Simulation summary

[r²SCAN+rVV10] bare NiAl(110), MoF6 adsorbed, 0.92 nm² cell (remark: the adsorbed molecule has a nearly broken bond): shortest distance from the molecule's F to the surface's Al = 1.78 Å, shortest distance from the molecule's Mo to the surface's Ni = 2.45 Å, shortest distance from the molecule's Mo to the surface's Al = 3.04 Å, elongation of the molecule's most stretched Mo-F bond on adsorption = 21 %, net Bader charge of the adsorbed molecule = -2.19 e